The recoil ejection of SiF from the surface of (2×1)-reconstructed Si(100) surface with one H per dimer atom, of which 0.8 per nm² are then replaced with F (kick along the outward normal to the group SiF as a whole, which has 3 Si-Si bonds to the surface and whose Si lies 1.51 Å below the highest atom, 1.18 nm² cell at 0 K, one trajectory after a recoil of 8.685 eV) was studied in r2SCAN molecular dynamics, where its greatest force pulling the SiF back equals 4.69 eV/Å, its rise of the SiF at the greatest force equals 1.19 Å, its angle of its flight from the normal (as the SiF comes clear) equals 48 degrees, its kinetic energy of its lateral motion (as the SiF comes clear) equals 0.57 eV, its kinetic energy of its rotation and vibration (as the SiF comes clear) equals 0.05 eV and its kinetic energy of the slab (as the SiF comes clear) equals 0.72 eV.

A Si atom (in C6H14NSi; bonded to N and 2 C, and to O of the surface) of the adsorbed product of the step O-H* + SiMe3(NC4H8) → O-SiMe2(NC4H8)* + CH4 on amorphous SiO<sub>2</sub> with 4.1 OH groups/nm² (coverage 0.69 per nm²) was studied in PBEsol ΔSCF on r2SCAN+rVV10 geometries (remark: not checked against measurements; one small patch, and a learned potential made the glass; the surface is metastable, as it has a lower form; the product may have lower forms), where its core-level Si 2p3/2 binding-energy shift (relative to Si bonded to N and 3 C in gaseous SiMe3(NC4H8)) equals 1.23 eV.

HfOsGe (P-62m) (r2SCAN structure) was studied in HSE06 + Boltzmann transport with a constant mean free path (remark: the same calculation in r2SCAN missed its lab check; a component's sign depends on the scattering that is assumed; so anisotropic that a polycrystal's value can lie far from the mean), where its ordinary weak-field Hall coefficient at 295 K (negative if electron-like) (field along a) equals -1.54 ×10⁻¹⁰ m³/C, its ordinary weak-field Hall coefficient at 295 K (negative if electron-like) (field along c) equals -26.5 ×10⁻¹⁰ m³/C and its ordinary weak-field Hall coefficient at 295 K (negative if electron-like) (averaged over directions) equals -9.86 ×10⁻¹⁰ m³/C.

the gas-phase reaction Al(CH3CH(CH2)CH3)I2 → Al(CH3CH(CH2)CH3)I + I was studied in CCSD(T)//PBE0-D3(BJ) (remark: not checked against measurements), where its reaction enthalpy at 298 K equals 343.3 kJ/mol.

F on O's site in amorphous In-Ga-Zn oxide (In:Ga:Zn = 1:3:2) (Fermi level at the conduction band minimum, against ½F2 and ½O2) was studied in DD-PBE0 (remark: a learned potential made the glass; not checked against measurements), where its standard deviation over sites of the formation energy (charge +1) equals 0.47 eV.

Within rev-vdW-DF2, an ordered monolayer of the phosphonic acid C6H7O3P (R-PO(OH)2 → RPO3H* + ½ H2, R = phenyl) on clean Ru(0001) (3.97 molecules per nm², 2 per cell) (remark: this kind of calculation missed its lab check; such tilts were far too large) is found to have a mean tilt of the tails from the surface normal of 5.5 degrees.

Al(C<sub>2</sub>H<sub>5</sub>)<sub>2</sub> adsorbed on the Al-terminated θ-CuAl<sub>2</sub>(001) surface was studied in r2SCAN+rVV10//rev-vdW-DF2 (remark: the same calculation in rev-vdW-DF2 missed its lab check), where its formation energy (against Al(s), CH4(g) and H2(g)) equals 2.36 eV.

the reaction 2 Rh(acac)3(g) + 15/2 Al(CH3)2Cl(g) → Rh2Al5(s) + 5/2 AlCl3(g) + 6 CH3CHCH2(g) + 6 C2H4(g) + 3/2 C2H2(g) + 12 CO(g) + 12 H2(g) (acac: acetylacetonate) was studied in optB88-vdW//rev-vdW-DF2 (remark: this method missed its lab check, putting depositions too far uphill), where its electronic reaction energy equals 23.75 eV, its reaction free energy with each gas at 1 bar (200 °C) equals 0.46 eV, its reaction free energy with each gas at 1 bar (300 °C) equals -3.66 eV and its reaction free energy with each gas at 1 bar (400 °C) equals -7.76 eV.

Within PBE0-D3(BJ)//ωB97X-D3(BJ), the oxidative addition reaction RhCl(PF3)2 + H2 → RhH2Cl(PF3)2 in the gas phase (remark: the same calculation in ωB97M-V missed its lab check on activation energies) is found to have a transition-state enthalpy at 298 K (relative to the separated reactants, singlet path, step 2 of 2) of -41.3 kJ/mol.

GeH4 adsorbed on non-crystalline Si<sub>3</sub>N<sub>4</sub> with 4.3 surface NH<sub>2</sub> and 4.3 surface NH per square nanometer (1.16 nm² cell, gas at 10 Pa) was studied in transition-state theory on ωB97M-V//r2SCAN+rVV10 (remark: not checked against measurements; one patch of a glass that a learned potential made; the slab has a lower form), where its log10 of the equilibrium fractional coverage by the intact molecule, ignoring reactions (250 °C) equals -7.5.

gaseous GeF2Br2⁺ (doublet, cation of: dibromodifluorogermane) was studied in ωB97X-D3(BJ), where its Ge-F distance (center to ligand) equals 1.678 Å, its Ge-Br distance (center to ligand) equals 2.288 Å, its Br-Ge-Br angle equals 81 degrees, its Br-Ge-F angle equals 115 degrees and its F-Ge-F angle equals 113 degrees.

The reaction Y(NMe2)2* + F* → Y vacancy + YF(NMe2)2(g) at a top Y atom (originally bonded to 8 F) on YF<sub>3</sub>(010) slab (1.66 nm² cell) was studied in RPBE//r2SCAN+rVV10 (remark: not checked against measurements; a state may be metastable), where its desorption energy of the etch product equals 2.14 eV.